- Mo<sub>2</sub>N (I4<sub>1</sub>/amd), Mn atom occupying a Mo lattice site: PBEsol on r2SCAN geometries (remark: not checked against measurements; the host's order may not be its lowest; the perfect host can distort, which makes this less sure; may not be converged with the cell's size) solution energy (against bulk Mn and bulk Mo) 0.08 eV
- the reaction AlH(CH3)2Cl* + RuCl3* → Ru(CH3)Cl3* + AlH(CH3)Cl* on Al-terminated RuAl(100): harmonic transition-state theory on r2SCAN+rVV10//rev-vdW-DF2 (remark: the same calculation in rev-vdW-DF2 missed its lab check on barriers; a bond is so stretched that an adsorbate may be little more than its pieces; the barrier may be too low, as DFT didn't follow the whole path; a lower minimum lies just before the saddle) log10 of the forward rate constant in s⁻¹ (200 °C, per site at unit coverages) 8.5, log10 of the forward rate constant in s⁻¹ (300 °C, per site at unit coverages) 9.1, log10 of the forward rate constant in s⁻¹ (400 °C, per site at unit coverages) 9.6
- 4H-SiC (P6<sub>3</sub>mc), In atom occupying a Si lattice site, 4H polytype, charge 0, spin 1/2, on the hexagonal site of Si, about C1 symmetry, nucleus: Si with 4 C at 1.85 to 1.89 Å, 1.85 Å from the atom with the most spin: r2SCAN on HSE06 geometries net spin on the atom (in its Voronoi cell) 0.000 electrons
- sphalerite ZnTe, interstitial H (H<sub>i</sub>) diffusion, path: the lowest for long-range travel, charge +1: HSE06 hybrid DFT (remark: not checked against measurements) migration barrier 0.54 eV
- ordered Hf<sub>0.5</sub>Zr<sub>0.5</sub>O<sub>2</sub> (Cmmm), Bi atom occupying a Zr lattice site: r2SCAN with HSE06 band edges (remark: such peaks were too low in GaN; this method missed its lab check on levels) emission peak if radiative (electron capture at charge +1) 2.08 eV
- a free-standing (100) film of 6 cation layers cut from non-polar orthorhombic (Pbcn) HfO2, indexed on a 4.9 × 5.7 × 5.2 Å cell, with 2 H2O taken up on each face per 30 Å² cell: r2SCAN+rVV10 (remark: not checked against measurements) mean bond length of O bound to 3 cations (at the surface) 2.10 Å, mean Bader charge of O bound to 3 cations (at the surface) -1.33 e, mean bond length of OH bound to 1 cation (at the surface) 2.00 Å, mean Bader charge of OH bound to 1 cation (at the surface) -0.67 e, mean bond length of OH bound to 2 cations (at the surface) 2.11 Å, mean Bader charge of OH bound to 2 cations (at the surface) -0.67 e
- bare Cu(111), band of the rock of CH3 bonded to C (mixed with the C-C stretch of CH3 bonded to C; one mode per cell) at the reacting site after the step EtSH → SEt* + H* (EtSH dissociates at a bond to H), 0.9 nm² cell: r2SCAN+rVV10 (remark: not checked against measurements; the product may have lower forms) infrared intensity (per cell, field normal to the surface) 4.7 km/mol
- F-terminated Si(100)-(2×1) (one F per dimer atom), Al atom (in C5H13AlO; bonded to 2 C and O, and to F of the surface) of reacted AlMe2(OiPr) (turned into C5H13AlFO (with F from the slab, on Si)), areal coverage of 0.85 per square nanometer: PBEsol ΔSCF on r2SCAN+rVV10 geometries (remark: not checked against measurements; other products may be lower) core-level Al 2p3/2 binding-energy shift (relative to Al bonded to O and 2 C in gaseous AlMe2(OiPr)) -0.34 eV
- thermal ALD of NiSi on Ni/Si-terminated NiSi(111) from Ni(iPr-amd)2, then Si2H6, doses: 10 Pa for 2 s then 100 Pa for 10 s, with 5 s purges, iPr-amd: N,N'-diisopropylacetamidinate: a mean-field microkinetic model on RPBE//rev-vdW-DF2 (worse than guessing on published processes) (remark: this model missed its lab check; growth from the precursor alone may be false; the precursor already loosens a ligand as it lands; the model has no sink for the precursor's carbon, so any that stays limits growth; no growth of NiSi; that may be false, as this functional puts deposition too far uphill) net Ni growth per cycle (100 °C) 0.00 atoms/nm², net Si growth per cycle (100 °C) 0.00 atoms/nm², net Ni growth per cycle (400 °C) 0.00 atoms/nm², net Si growth per cycle (400 °C) 0.00 atoms/nm²
- Ru (P6<sub>3</sub>/mmc), alternating A- and B-type close-packed steps on the (0001) surface, unreconstructed monatomic steps, vicinal (01-16) surface, terrace width 7.0 Å, averaged over the two alternating steps: DFT (PBEsol) (remark: the same calculation in r2SCAN+rVV10 missed its lab check) step formation energy per period 622 meV, step formation energy per length 231.6 meV/Å
- dissociative ionization of gas-phase SbHCl by electron impact to give SbCl⁺ + H + 2e⁻: CCSD(T)//ωB97X-D3(BJ) (remark: not checked against measurements) thermochemical threshold energy at 0 K 10.86 eV
- an O vacancy near the interface of amorphous HfO2 on amorphous SiO2, 2.0 Å into the amorphous HfO2 from interface 1, total charge +1, reaction: H in the O vacancy → the vacancy + H on a nearby anion: r2SCAN + harmonic transition-state theory (remark: one path at one site in one model; the products have a lower arrangement; only H's modes are counted; no tunnelling; not checked against measurements) kinetic isotope effect on the reverse rate, hydrogen over deuterium (at 125 °C) 5.0, kinetic isotope effect on the reverse rate, hydrogen over deuterium (at 400 °C) 2.7
- amorphous InGaZnO4 of low density (5.24 g/cm³), H atom (of a hydroxyl; nearest O at 0.966 and 2.47 Å; its O has Ga at 1.88 Å (which has 4 O), In at 2.15 Å (5 O)) at interstitial H (charge +1; as a hydroxyl; nearest metals Ga at 2.4 Å, In at 2.6 Å, Zn at 3.2 Å, Zn at 3.4 Å and Ga at 3.8 Å): LAK on r2SCAN geometries (remark: such values missed their lab check, which had only other elements; a learned potential made the glass; the structure isn't a minimum in HSE06) quadrupole coupling C_Q of ²H 0.299 MHz, field-gradient asymmetry η 0.09
- the Σ49 (853)[-111] symmetric tilt grain boundary in fcc Ir: RPBE (remark: the same calculation in r2SCAN missed its lab check) grain boundary energy 1.506 J/m²
- the reaction 7/2 [AlH(CH3)2]2(g) + 1/3 [CuI]3(g) → CuAl2(s) + 4 Al(CH3)3(g) + Al(CH3)2I(g) + 7/2 H2(g): ωB97M(2) with measured sublimation enthalpies and rev-vdW-DF2's formation energy of the solid (remark: the same calculation in ωB97M-V missed its lab check) reaction enthalpy at 298 K 1.17 eV
- clean NiAl(110) surface, N atom (bonded to H and 2 C, and to Al of the surface) of intact adsorbed HNEtMe, areal coverage of 1.08 per square nanometer: RPBE ΔSCF on r2SCAN+rVV10 geometries (remark: its lab check passed, but had no case like this) core-level N 1s binding energy (from the Fermi level, calibrated to one measured line) 400.20 eV